Computed values

Calculations on the O vacancy next to a F atom occupying an O lattice site in monoclinic HfO2 in P2_1/c (charge -2, spin 1/2, on the O site with 4 Hf at a mean 2.20 Å and the O site with 3 Hf at a mean 2.08 Å, about C1 symmetry, nucleus: Hf with 6 O at 2.06 to 2.27 Å, 3.3 Å from the atom with the most spin) with PBEsol on HSE06 geometries (remark: hardly checked against measurements for such a metal; the orbital term is left out, and may be large; the isotropic part lacks core polarization) yield an A_iso(¹⁷⁷Hf) of -12.7 MHz and a dipolar ¹⁷⁷Hf hyperfine coupling constant T (A∥ = a_iso + 2T) of -2.38 MHz.